DFT results

O-vacancy defect near the interface of an amorphous Al₂O₃ film on amorphous SiO₂, 4.1 Å from interface 2 in a-Al₂O₃, coordinated by 3 Al | r²SCAN (remark: one site in one model; includes a wider rearrangement of the stack; not converged with the cell's size; an unsure charge correction; a lower structure may be missing; the same calculation in HSE06 missed its lab check) | thermodynamic transition level ε(+2/0) relative to the valence band maximum of amorphous Al₂O₃ 3.44 eV